Formula  System  Method  Remark  Percentage of sites with q = +1 as the lowest-energy charge state [%]
substitutional hydrogen on an oxygen site (H_O) in amorphous SnO2  12 sampled sites that can trap electrons, Fermi level at the conduction band minimum  r2SCAN  a learned potential made the glass; not checked against measurements  100